CrCu2ZnN (space group P4/mmm) (-1.5% isotropic strain within the (001) plane) was studied in LDA, where its net magnetic moment equals 0.2 μB/atom.